Calculated properties

Within HSE06-D3//r²SCAN+rVV10, ZnEt2 adsorbed on α-cristobalite SiO2(101) with 2.4 OSiMe3 and 2.4 OH per nm² (coverage 0.61 per nm², intact) (remark: not checked against measurements; distant slab atoms move, so it may depend on the cell's size; one of several forms of this termination) is found to have an E_slab+ads − E_slab − E_ads,free of -0.88 eV. A Zn atom (bonded to 4 O; to 5 O without the defect; 1.88 Å from the defect) at an O vacancy (charge 0; the missing O was bonded to 2 In and 2 Zn; nearest metals Zn at 1.5 Å, Zn at 1.9 Å, In at 1.9 Å, In at 2.4 Å and Ga at 3.5 Å) in a-InGaZnO₄ model prepared by cooling at 270 K/ps was studied in r2SCAN (remark: such values missed their lab check; a learned potential made the glass), where its C_Q(⁶⁷Zn) equals 19.1 MHz and its asymmetry parameter η of the electric field gradient tensor equals 0.11.